With HSEsol, we obtain for monoclinic CaY3Bi4(010) surface (space group P2/c) (d_slab = 8.8 Å) (remark: doubtful: it includes the strain energy of another functional's geometry) a surface formation energy of 0.8 J m-2. Calculations on carbon-site boron (B_C) (next to 6 Hf) in monoclinic Hf2Ta4C5 (space group C2/m) (1 out of 15) with DFT (PBEsol) yield a density of states within about 0.4 eV of the Fermi energy of 0.363 states/eV per atom.